DFT results

1. Ru3CoCe2 (R-3m): DFT (r2SCAN) permittivity at 633 nm (ε1) -6.7, permittivity at 633 nm (ε2) 36
2. In7Pt2La (I4/mmm): DFT (r2SCAN) permittivity at 633 nm (ε1) -9.6, permittivity at 633 nm (ε2) 19
3. Y8CN3S3 (R-3m): DFT (r2SCAN) permittivity at 633 nm (ε1) 1.6, permittivity at 633 nm (ε2) 4.5
4. Ga2PdCaGe (Imm2): DFT (r2SCAN) permittivity at 633 nm (ε1) 5.3, permittivity at 633 nm (ε2) 18
5. ZnCu6Si (P-6m2): DFT (r2SCAN) permittivity at 633 nm (ε1) -13, permittivity at 633 nm (ε2) 8.1
6. ReScRa2O6 (Fm-3m): DFT (r2SCAN) permittivity at 633 nm (ε1) 3.3, permittivity at 633 nm (ε2) 0.07
7. Al2LaCaSi2 (P-3m1): DFT (r2SCAN) permittivity at 633 nm (ε1) 5.7, permittivity at 633 nm (ε2) 15
8. Y2Pd9Pt (P4/mmm): DFT (r2SCAN) permittivity at 633 nm (ε1) -0.11, permittivity at 633 nm (ε2) 14